Computed values

Crystal	Space group	Case	Functional	Remark	Result
Ba3Ta2CrO9	P-3m1	-2% uniaxial strain along [0001]	GGA-PBEsol	-	total magnetic moment per atom 0.13 Bohr magnetons per atom
Ta3Mn8Hg	P3m1	-	MACE-MPA-0 (machine-learned potential)	-	lowest ω_opt(Γ) (< 0 if imaginary) 60.26 cm-1
CuSi	P63/mmc	-	PBEsol+D3(BJ)	-	Fermi velocity averaged over the Fermi surface 8.071 10⁵ m/s; relative energy E_rel (reference: Immm structure) 451.3 meV atom⁻¹
Y2ZnIn	Amm2	-	HSE12	doubtful: it includes the strain energy of another functional's geometry	relative energy E_rel (reference: P4/mmm structure) 50.62 meV atom⁻¹
Ge5CdSe4Te2	Pmm2	-	DFT-LDA	doubtful: it includes the strain energy of another functional's geometry	heat of formation -0.01 eV/atom
Nb10W	C2/m	-	r²SCAN	-	DOS near E_F (about ±0.4 eV) 1.276 states/eV per atom
MgAu8	I4/mmm	-	SCAN+rVV10	doubtful: it includes the strain energy of another functional's geometry	heat of formation -0.21 eV/atom
Hf2PdSi2	C2/m	-	r2SCAN+rVV10	doubtful: it includes the strain energy of another functional's geometry	heat of formation -0.91 eV/atom